Calculated properties

## PbB2SnO6 [R-3, No. 148], +1% uniaxial deformation along [0001]
r²SCAN results
remark: without LO-TO splitting
highest-frequency Γ mode without LO–TO splitting: 1233 cm-1